Calculated properties

According to r²SCAN, monoclinic cadmium metastannate [No. 12] (-2% biaxial strain in the (001) plane) has a lattice constant a of 12.03 Å, a lattice constant b of 3.199 Å, a lattice constant c of 6.808 Å, a density of 7.140 g/cm³, a mean distance to the nearest neighbour of 2.067 Å and a shortest distance from Sn to its first shell of neighbours of 1.984 Å. When unstrained CdSnO3 (perovskite type, Pnma) is measured, the density is 7.615 g/cm³ (X-ray cell volume).